Within r2SCAN+rVV10 with HSE06 band edges, I4/mmm Bi2O2Se(101) on Fm-3m MgSe(100) is found to have a valence-band offset (film minus the substrate) of -0.16 eV.
Within r2SCAN+rVV10 with HSE06 band edges, 1L GaSe on an Ir(100) electrode (remark: this method failed a lab check: a barrier's change between two contacts, against spectra) is found to have an electron Schottky barrier of 1.065 eV and a hole Schottky barrier of 1.923 eV.